Computed values

zincblende SiGe, complex formed by interstitial F and interstitial O, ordered alloy, ground-state structure in each charge state
functional: DFT (r2SCAN)
remark: not checked against measurements
lowest principal value of the elastic dipole (positive if it expands the crystal) (charge -1, Fermi level at the valence band top): 2.4 eV
middle principal value of the elastic dipole (positive if it expands the crystal) (charge -1, Fermi level at the valence band top): 4.6 eV
highest principal value of the elastic dipole (positive if it expands the crystal) (charge -1, Fermi level at the valence band top): 17.5 eV

the first transition state in the aqueous cleavage of the Si-Si bond of SiH(SiH3)2-SiH3 (a cluster model of silicon) by HF with acetic acid, 3 further explicit waters, etchant at 1 mol/L, its parts already together, associative path; at this point: Si-F forms and 3 H transfers
functional: B3LYP-D4/C-PCM
Si-Si distance (bond to the leaving group): 2.409 Å
magnitude of the imaginary frequency: 100 cm-1
Si-F distance (forming bond): 2.220 Å
angle between the forming bond and the bond to the leaving group: 177 degrees

reaction in which H3PO4 cleaves the Zr–N bond of Zr(OH)3-NH2, a model fragment of an oxidised zirconium nitride surface, in an aqueous medium, pathway with the entering group first bound to the metal, at 1 M etchant with 3 more explicit waters
functional: ωB97M-V/C-PCM//B3LYP-D4
remark: this method missed its lab check; includes the metal's uptake of water; the metal may hold too few waters
Gibbs energy of the reactant complex relative to the separated reactants (25 °C): -145.5 kJ/mol
Gibbs energy of the first transition state relative to the separated reactants (Zr-O forms, 25 °C): -110.6 kJ/mol
Gibbs energy of the first intermediate relative to the separated reactants (with the bond whole and a new group other than water on the metal, 25 °C): -203.0 kJ/mol
Gibbs energy of the second transition state relative to the separated reactants (Zr-O forms, 25 °C): -145.2 kJ/mol
Gibbs energy of the second intermediate relative to the separated reactants (with the bond whole and a new group other than water on the metal, 25 °C): -196.9 kJ/mol
Gibbs energy of the third transition state relative to the separated reactants (Zr-N breaks and H transfer, 25 °C): -146.2 kJ/mol

aqueous cleavage of the Ge-N bond of Ge(OH)3-NHGeH3 (a cluster model of germanium oxynitride) by HF with H3O⁺, 3 additional explicit water molecules, 1 M preassociated etchant, associative pathway
functional: LC-ωPBE-D3(BJ)/SMD//B3LYP-D4
remark: this method missed its lab check
Gibbs energy barrier at 25 °C (largest rise from the reactants or any minimum reached first): 58.5 kJ/mol
log10 of the Eyring rate per bond in s⁻¹ (25 °C, 1 mol/L of preassociated etchant): 2.5

β-Si3N4(0001) (6.0 NH2/nm², 6.0 NH/nm²), C atom (bonded to 3 H and O; one of 4 alike) of intact adsorbed Hf(OMe)4, coverage = 0.67/nm2
functional: r2SCAN+rVV10
bond length C-H: 1.10 Å
bond length C-O: 1.41 Å
height above the adsorbate-free surface's top heavy atom: 2.4 Å

freestanding HfO2 membrane with (101) faces and 5 cation layers, derived from the tetragonal P42/nmc polymorph, indexed with a = 3.6 Å, b = 3.6 Å, c = 5.2 Å, 2 × (O → 2 F) per 45 Å² surface cell on each side
functional: one-shot HSE06 on r2SCAN+rVV10 orbitals and geometries
remark: not checked against measurements; it may have no barrier to the lower form; only metastable
surface energy (mean of both faces, relative to the crystal and free HF and H2O at 0 K): -0.3 J/m2
energy relative to the bulk monoclinic (P21/c) phase and free HF and H2O at 0 K: 69.8 meV per cation
energy change from the bare film (per O replaced by 2 F, taking up HF and giving off H2O, negative if favorable): -2.106 eV
change in ionisation energy from the bare film (from the bulk band edge, mean of both faces): 1.54 eV

polarite (Pd2PbBi), r2SCAN-optimized geometry with lattice parameters b < a < c
functional: r2SCAN + SOC
mean Fermi velocity: 5.77 ×10⁵ m/s

decomposition of surface-bound MoO2F to surface-bound MoOF and oxygen adatom on Mo(110)
functional: harmonic transition-state theory on rev-vdW-DF2
remark: this method missed its lab check on barriers
log10 of the forward rate constant in s⁻¹ (200 °C): 10.0
log10 of the forward rate constant in s⁻¹ (300 °C): 10.4
log10 of the forward rate constant in s⁻¹ (400 °C): 10.8
log10 of the backward rate constant in s⁻¹ (300 °C, per site at unit coverages): 7.0

decomposition of Si2H6* into 2 SiH3* over the Ru/Si-terminated (110) surface of RuSi in the CsCl structure
functional: harmonic transition-state theory on rev-vdW-DF2
remark: this method missed its lab check on barriers; an adsorbate has partly split; it probably has a faster way to split
log10 of the forward rate constant in s⁻¹ (200 °C): 3.7
log10 of the forward rate constant in s⁻¹ (300 °C): 5.4
log10 of the forward rate constant in s⁻¹ (400 °C): 6.7

dissociation of adsorbed Si2H6 into 2 adsorbed SiH3 on Ru(0001) at a Si precoverage of 11.8 nm⁻², cell cross-section 1.02 nm^2
functional: harmonic transition-state theory on RPBE//rev-vdW-DF2
remark: the layer has a lower arrangement that the search missed; a lower path, on which other bonds change too, may exist
log10 of the reaction probability per collision from the gas (300 °C): -13.9

AlAs (aluminum arsenide), interstitial Na
functional: r2SCAN with HSE06 band edges + a hydrogenic model with r2SCAN's band mass
remark: a lower state may be missing
transition level above valence band (+1/0): 2.05 eV
transition level below conduction band (+1/0): 0.04 eV

interstitial H in amorphous Ga-Zn oxide (Ga:Zn = 1:1), 162-atom sample no. 7
functional: DFT (r2SCAN)
remark: a learned potential made the glass; not checked against measurements; the RPA puts such levels lower in energy
transition level below conduction band (+1/-1, between each charge's most stable site, counting only the hydride at -1): -0.49 eV
transition level below conduction band (+1/-1, between each charge's most stable site): -0.49 eV

Be-doped tetragonal (P42/nmc) Hf0.5Zr0.5O2 with Be on 9.38% of cation sites and compensating vacancies on 4.69% of O sites, fully relaxed, single Zr15Hf14Be3O61 SQS
functional: DFT (LDA)
remark: the same calculation in r2SCAN+rVV10 missed its lab check; the tetragonal cell is distorted, and is tetragonal only on average
mean static permittivity (at fixed strain): 30.1
lowest principal static permittivity (at fixed strain): 22.7
middle principal static permittivity (at fixed strain): 30.9
highest principal static permittivity (at fixed strain): 36.6

InGaZnO4 (P2/m), vacancy of In, Ga and Zn ordered in rows, charge -2, spin 1/2, on the In site with 6 O at a mean 2.19 Å, about Cs symmetry, nucleus: In with 6 O at 2.13 to 2.23 Å, 5.07 Å from the atom with the most spin, mean of 2 alike
functional: r2SCAN on HSE06 geometries
remark: the isotropic part lacks core polarization
isotropic ¹¹⁵In hyperfine coupling a: -8.48 MHz
axial ¹¹⁵In hyperfine coupling b (A∥ = a + 2b): 0.25 MHz

gaseous W(NH2)3, name: triamidotungsten
functional: CCSD(T)//ωB97X-D3(BJ)
remark: not checked against measurements
vertical ionization energy: 7.40 eV

the gas-phase dissociative electron attachment e⁻ + SbMe → Sb⁻ + CH3
functional: CCSD(T)//ωB97X-D3(BJ)
remark: not checked against measurements
thermochemical threshold energy at 0 K: 0.99 eV

the reaction AlH(CH3)2* → AlH(CH3)* + CH3* on Al-terminated θ-CuAl2(001) precovered with 2.2 acac per nm², 1.83 nm² cell, acac: acetylacetonate
functional: harmonic transition-state theory on r2SCAN+rVV10//rev-vdW-DF2
remark: the same calculation in rev-vdW-DF2 missed its lab check on clean surfaces' barriers; the surface itself rearranges; the layer rearranges into a lower form than its reference; the layer has a lower arrangement that the search missed; counts from the reactant's rearranged layer
log10 of the forward rate constant in s⁻¹ (200 °C): 12.1
log10 of the forward rate constant in s⁻¹ (300 °C): 12.2
log10 of the forward rate constant in s⁻¹ (400 °C): 12.3

free-standing 2H-WSe2 monolayer with Cr at the Se site
functional: r2SCAN+rVV10
remark: such values missed their lab check
transition level above valence band (+1/0): 0.18 eV
transition level below conduction band (+1/0): 1.52 eV
transition level relative to the vacuum level (+1/0): -5.17 eV
transition level above valence band (0/-1): 1.16 eV
transition level below conduction band (0/-1): 0.54 eV
transition level relative to the vacuum level (0/-1): -4.19 eV

gas-phase DEA pathway from Ir(SiH3)(CO)2 to the fragment anion SiH3⁻ and its neutral counterpart Ir(CO)2
functional: B2GP-PLYP-D3(BJ)//ωB97X-D3(BJ)
remark: not checked against measurements; includes a large, rough spin-orbit shift
thermochemical threshold energy at 0 K: 1.78 eV

SiH3(ads) on Si-terminated t-MoSi2(112) (O precoverage = 7.3 nm⁻²), cell cross-section 1.24 nm^2
functional: r2SCAN+rVV10//rev-vdW-DF2
remark: the same calculation in rev-vdW-DF2 missed its lab check on clean surfaces; the surface itself rearranges; the layer rearranges into a lower form than its reference; the layer has a lower arrangement that the search missed; may include a further rebuilding of the surface
formation energy (against SiH4(g) and H2(g)): -1.03 eV
change in adsorption energy from the clean surface (positive if weaker): -0.18 eV

gaseous Bi(SiH3)2⁺, singlet, cation of: bis(silyl)bismuth
functional: ωB97X-D3(BJ)
zero-point energy: 1.350 eV

Al2O3/Al0.25Ga0.75N(0001) stack, O atom (bonded to 2 Al at 1.71 to 1.73 Å with an angle of 140°; 1.5 Å into the amorphous Al2O3 from the interface at the N face (000-1) of Al0.25Ga0.75N) in a stack
functional: r2SCAN ΔSCF on HSE06 geometries
remark: atoms' shifts narrowly missed their lab check; one small model of the interface; the glass has partly ordered
core-level O 1s binding-energy shift (relative to the mean line inside the amorphous Al2O3): -1.30 eV

a free-standing (011) film of 12 cation layers cut from non-polar orthorhombic (Pbcn) ZrO2, indexed on a 5.0 × 5.6 × 5.2 Å cell, bare
functional: one-shot HSE06 on r2SCAN+rVV10 orbitals and geometries
remark: not checked against measurements; the Pbcn crystal isn't quite a minimum; the film left that phase as it relaxed, and what it became depends on the search
excess energy per surface area (mean of both faces, relative to the crystal): 1.542 J/m²
energy relative to the bulk monoclinic (P21/c) phase: 416.8 meV per cation

the gas-phase reaction HfI4 + Si(O)(OSiH3)2 → Hf(OSiI(OSiH3)2)I3, second reactant: a molecular model of a silanone, which is an Si=O; surface modeled: silica
functional: ωB97M-V//ωB97X-D3(BJ)
remark: not checked against measurements
reaction enthalpy at 298 K: -297.4 kJ/mol
Gibbs energy of reaction at 100 °C and 1 bar: -233.4 kJ/mol
Gibbs energy of reaction at 200 °C and 1 bar: -215.6 kJ/mol
Gibbs energy of reaction at 300 °C and 1 bar: -197.9 kJ/mol
Gibbs energy of reaction at 400 °C and 1 bar: -180.3 kJ/mol

zincblende BAs, Y substitutional on B
functional: DD-RSH-CAM
remark: this charge state isn't settled
distance from the Y atom to its nearest neighbour, As (charge +2): 2.49 Å
displacement of the Y atom from the lattice site (charge +2): 0.94 Å
distance from the Y atom to its nearest neighbour, As (charge +1): 2.52 Å
displacement of the Y atom from the lattice site (charge +1): 0.91 Å
distance from the Y atom to its nearest neighbour, As (charge 0): 2.45 Å
displacement of the Y atom from the lattice site (charge 0): 1.07 Å

BuNH2 adsorbed on amorphous SiO2 with 2.1 OSiMe3 and 2.1 OH per nm², adsorbed as the whole molecule, 0.69 per square nanometre
functional: HSE06-D3//r2SCAN+rVV10
remark: not checked against measurements; distant slab atoms move, so it may depend on the cell's size; one small patch, and a learned potential made the glass; the surface is metastable, as it has a lower form
adsorption energy (negative if bound): -0.96 eV

MnP-type NiSi, complex formed by a Nb substitutional on Ni and a missing Ni atom, minimum-energy geometry along the jump path
functional: RPBE
remark: a rival form or path lies close; not checked against measurements
relaxation volume: 6.1 Å³

bare (0001) face of cobalt, reaction HfCp(OMe)3 → Hf(OMe)3* + C5H5* (HfCp(OMe)3 = (cyclopentadienyl)trimethoxohafnium), A = 0.84 nm², P = 10 Pa
functional: transition-state theory on rev-vdW-DF2//r2SCAN+rVV10
remark: this method missed its lab check on sticking probabilities; crowded by its periodic images; the product can fall back, so it assumes a further step that takes 1 s; the saddle covers only part of the step; the saddle may be that of another motion; with estimated vibrations
log10 of the net rate per site in s⁻¹, ignoring competing reactions (150 °C): 4.1
log10 of the net rate per site in s⁻¹, ignoring competing reactions (250 °C): 3.8
log10 of the net rate per site in s⁻¹, ignoring competing reactions (350 °C): 1.7
log10 of the net rate per site in s⁻¹, ignoring competing reactions (450 °C): -0.9

amorphous In-Zn oxide (In:Zn = 5:1), In atom (neighbours O at 2.03, 2.15, 2.16, 2.31 and 2.36 Å; H at 1.82 Å; nearest metal Zn at 2.98 Å; 1.82 Å from the defect) at interstitial H (charge -1; as H on metal; nearest metals In at 1.8 Å, In at 2.6 Å, In at 2.7 Å, In at 3.0 Å and In at 3.1 Å)
functional: r2SCAN ΔSCF
remark: not checked against measurements; a learned potential made the glass; usually not the lowest form at this charge; without the cell's charged background, about 0.2 eV higher per unit of positive charge
core-level In 3d binding-energy shift (relative to its element's mean in the defect-free film): -0.55 eV

Ta2N (tantalum nitride) (P-31m), Li substitutional on Ta
functional: DFT (r2SCAN)
Bader charge of Li: 0.87 e
magnetic moment of Li: 0.0 μB
relaxation volume: -2.6 Å³
shortest Li-N distance: 2.15 Å

mono-H-terminated Si(100)-(2×1) (one H bonded to each dimer atom), etch step H2O2(g) → H2O (near the surface, with no covalent bond to it) + O (on its neighbour Si and the site's own Si), with the surface's Si-Si (the named bond) parted (the first reaction of H2O2 near the Si-Si back bond of (*Si)2Si(OH)2; once the site has reacted with 1 H2O), 1.18 nm^2 surface supercell
functional: transition-state theory on rev-vdW-DF2//r2SCAN+rVV10
remark: r2SCAN+rVV10 missed its lab check on barriers; another bond may react more easily
log10 of the rate of crossing the barrier in s⁻¹ (from the gas at 1 Torr, per free site, 25 °C): -0.5
log10 of the rate of crossing the barrier in s⁻¹ (from the gas at 1 Torr, per free site, 250 °C): 0.2
log10 of the rate of crossing the barrier in s⁻¹ (from the gas at 1 Torr, per free site, 600 °C): 0.8
log10 of the rate constant of crossing the barrier in s⁻¹ (from the adsorbed state, 25 °C): 2.4
log10 of the rate constant of crossing the barrier in s⁻¹ (from the adsorbed state, 250 °C): 6.6
log10 of the rate constant of crossing the barrier in s⁻¹ (from the adsorbed state, 600 °C): 9.0

reaction GaF2Br(g) + e⁻ → GaFBr(g) + F⁻(g)
functional: PBE0-D3(BJ)//ωB97X-D3(BJ)
remark: not checked against measurements
thermochemical threshold energy at 0 K: 1.72 eV